First-principles data

formula & system & method & remark & ¹⁷O C_Q [MHz] \\
\hline
amorphous In-Ga-Zn oxide (In:Ga:Zn = 1:3:6) & O atom (bonded to 2 In and 2 Zn; 2.88 Å from the defect) at an O vacancy holding two H (charge 0; as two H on metals; the missing O was bonded to 3 In and 1 Zn; nearest metals Zn at 2.3 Å, In at 2.3 Å, In at 2.4 Å, In at 2.5 Å and In at 3.0 Å) & LAK on r²SCAN geometries & such values missed their lab check; a learned potential made the glass; the sign means little, as η is near 1 & -1.94 \\